tetragonal Cu₂AgPt in I4/mmm by r2SCAN+D3(BJ) => volume per atom 13.5 Å^3/atom
rhombohedral CoKS₂ in R3m by r2SCAN+rVV10 => volume per atom 18.1 Å^3/atom